DFT results

With HSE06 hybrid DFT, we obtain for Se_{Te} (site 1 of 2) in monoclinic Sn₅Te₆ in C2/m (1 out of 18) a density of states within about 0.4 eV of the Fermi energy of 0.427 states/eV per atom.
Calculations on Ni3GeSi2 in P21/m with r2SCAN meta-GGA yield a density of states within about 0.4 eV of the Fermi energy of 0.296 states/eV per atom.